Simulation summary

## P4₂/mnm GeO₂(110)/F4̄3m GaSb(110) stack
r2SCAN+rVV10 with HSE06 band edges results
valence band offset of the film with respect to the substrate: -3.67 eV
conduction band offset of the film with respect to the substrate: -0.54 eV